According to DFT-PBEsol, a 2D form of SSeW (+1% in-plane biaxial strain) has a strain energy of 3.087 meV per atom and an average in-plane stress σ_2D (+ tensile, − compressive) of 1.628 N/m. At the DFT-PBEsol level, a 2D form of MoSSe (+1% in-plane biaxial strain) shows a strain energy of 2.563 meV per atom and an average in-plane stress σ_2D (+ tensile, − compressive) of 1.525 N/m. At the MACE-MPA-0 (machine-learned potential) level, HfZr2Ti2N5 (space group R3m) (+1.5% biaxial strain in the (0001) plane, other dimensions held) shows a strain energy of 8.993 meV per atom and an average of the two in-plane principal stresses (tension taken as positive) of 8.387 GPa. According to MACE-MPA-0 (machine-learned potential), B1 yttrium monoselenide (ε_biax = -3% in the (001) plane) has a strain energy of 30.77 meV per atom and an average of the two in-plane principal stresses (tension taken as positive) of -7.410 GPa. At the EAM (force field) level, hcp Au (space group P63/mmc) (+5.4% shear strain between [1-100] and [0001]) shows a strain energy of 3.256 meV per atom and a shearing stress (τ) of 1.148 GPa. At the rigid-ion Morse (force field) level, Ba2ZrTiO6 (space group Fm-3m) (-2% biaxial strain in the (001) plane) shows a strain energy of 10.07 meV per atom and an average of the two in-plane principal stresses (tension taken as positive) of -6.126 GPa. At the PET-OMat-S (machine-learned potential) level, Cs2SnI6 (space group Fm-3m) (+2% uniaxial strain along [111]) shows a strain energy of 0.472 meV per atom and a uniaxial stress σ (positive in tension) of 0.180 GPa. At the DFT-r2SCAN level, Li3NbS4 (space group P-43m) (ε_biax = +2.25% in the (001) plane) shows a strain energy of 2.119 meV per atom and an average of the two in-plane principal stresses (tension taken as positive) of 0.673 GPa. According to DFT-PBEsol, NbO10TaV2 (space group P4) (shear strain of +3.38% between the [100] and [001] directions) has a strain energy of 1.875 meV per atom and a shearing stress (τ) of 1.340 GPa. According to DFT-PBEsol, ZnWO4 (space group P2/c) (+3% shear strain between [100] and [010]) has a strain energy of 1.004 meV per atom and a shearing stress (τ) of 0.978 GPa. At the rigid-ion Morse (force field) level, Ba2CaO12SrTi4 (space group I4/mmm) (ε_biax = -2% in the (110) plane) shows a strain energy of 7.448 meV per atom and an average of the two in-plane principal stresses (tension taken as positive) of -4.994 GPa. According to DFT-PBE, rhombohedral barium titanate (+2% biaxial (0001) strain at constant perpendicular cell length) has a strain energy of 8.259 meV per atom and an average of the two in-plane principal stresses (tension taken as positive) of 4.914 GPa. According to DFT-PBEsol, hafnium silicate (HfSiO4) (space group P21) (-3% biaxial (001) strain at constant perpendicular cell length) has a strain energy of 2.861 meV per atom and an average of the two in-plane principal stresses (tension taken as positive) of -0.726 GPa. According to EAM (force field), AlCu7 (space group R-3m) (ε_biax = -0.8% in the (11-20) plane) has a strain energy of 1.220 meV per atom and an average of the two in-plane principal stresses (tension taken as positive) of -2.017 GPa. According to PBE+D3(BJ), Ga2In2Se3Te (space group P3m1) (ε_biax = -1.6% in the (0001) plane) has a strain energy of 4.209 meV per atom and an average of the two in-plane principal stresses (tension taken as positive) of -1.444 GPa. At the PET-OMat-S (machine-learned potential) level, MgO6Zn5 (space group P3m1) (ε_biax = +2% in the (0001) plane) shows a strain energy of 6.334 meV per atom and an average of the two in-plane principal stresses (tension taken as positive) of 3.972 GPa. At the MACE-MPA-0 (machine-learned potential) level, lead hafnate (PbHfO3) (space group I4/m) (ε_biax = +2% in the (001) plane) shows a strain energy of 2.761 meV per atom and an average of the two in-plane principal stresses (tension taken as positive) of 1.170 GPa. At the PET-MAD-S 1.6 (machine-learned potential) level, KO2Sc (space group R-3m) (-3% uniaxial strain parallel to [1-100]) shows a strain energy of 7.907 meV per atom and a uniaxial stress σ (positive in tension) of -6.240 GPa. According to DFT-PBEsol, HfO5W (space group Pm) (ε_biax = -1% in the (010) plane) has a strain energy of 4.141 meV per atom and an average of the two in-plane principal stresses (tension taken as positive) of -4.299 GPa. At the PET-OMat-S (machine-learned potential) level, Ta2Se8I (space group I422) (-0.8% biaxial strain in the (001) plane) shows a strain energy of 0.371 meV per atom and an average of the two in-plane principal stresses (tension taken as positive) of -0.270 GPa. At the rigid-ion Morse (force field) level, ordered Sn0.5Si0.5O2 (space group Cc) (-1.2% uniaxial strain parallel to [010]) (remark: doubtful: it relaxed to a cell whose proportions differ from the given one's by over 8%) shows a strain energy of 0.608 meV per atom and a uniaxial stress σ (positive in tension) of -0.968 GPa. At the PET-MAD-S 1.6 (machine-learned potential) level, AgKO (space group I4/mmm) (shear strain of +4.5% between the [110] and [001] directions) shows a strain energy of 1.268 meV per atom and a shearing stress (τ) of 0.400 GPa. According to DFT-PBEsol, B5N2P3 (space group Imm2) (ε_biax = +2% in the (010) plane) has a strain energy of 11.59 meV per atom and an average of the two in-plane principal stresses (tension taken as positive) of 10.03 GPa. According to DFT-PBE, ordered Ga0.75Al0.25N (space group Cm) (ε_biax = +1% in the (001) plane) has a strain energy of 2.358 meV per atom and an average of the two in-plane principal stresses (tension taken as positive) of 3.350 GPa. According to GFN1-xTB (tight binding), AsGa3InN3 (space group P3m1) (-1.2% uniaxial strain parallel to [0001]) has a strain energy of 0.805 meV per atom and a uniaxial stress σ (positive in tension) of -1.443 GPa. At the DFT-PBE level, K2ClBr (space group R-3m) (+2.25% biaxial strain in the (0001) plane) shows a strain energy of 2.495 meV per atom and an average of the two in-plane principal stresses (tension taken as positive) of 0.495 GPa. At the DFT-r2SCAN level, Ba2AlTaO6 (space group P4/mmm) (+1.8% shear strain between [100] and [001]) shows a strain energy of 1.731 meV per atom and a shearing stress (τ) of 2.396 GPa. According to SevenNet-0 (machine-learned potential), Co2MnNi2Pt2Ru (space group P4/mmm) (ε_biax = -2.4% in the (001) plane) (remark: doubtful: it relaxed to a cell whose proportions differ from the given one's by over 8%) has a strain energy of 3.823 meV per atom and an average of the two in-plane principal stresses (tension taken as positive) of -2.281 GPa. At the PET-OMAD-S (machine-learned potential) level, beta-Ge3N4 (space group P63/m) (+0.75% uniaxial strain along [1-100]) shows a strain energy of 0.429 meV per atom and a uniaxial stress σ (positive in tension) of 1.536 GPa. At the MACE-MPA-0+D3(BJ) (machine-learned potential) level, 4H-ZnS (space group P63mc) (+0.8% biaxial strain in the (0001) plane) shows a strain energy of 1.230 meV per atom and an average of the two in-plane principal stresses (tension taken as positive) of 1.243 GPa. According to PBE+U, cubic strontium titanate (+2.4% strain along [111], no Poisson relaxation) has a strain energy of 6.389 meV per atom and a uniaxial stress σ (positive in tension) of 6.990 GPa. According to DFT-PBE, Hf3ZrN4 (space group Cmmm) (+2% biaxial strain in the (001) plane, other dimensions held) (remark: doubtful) has a strain energy of 17.18 meV per atom.